First-principles data

- Nb8Mn(110) slab (No. 139): DFT-r2SCAN surface energy 2.15 J/m2
- Ba2Ti5O9(100) slab (No. 123): DFT-r2SCAN surface energy 1.08 J/m2
- Ta5GaB2(001) slab (No. 140): DFT-r2SCAN surface energy 2.67 J/m2
- low-pressure magnesium boron nitride(21-30) slab: DFT-r2SCAN surface energy 1.23 J/m2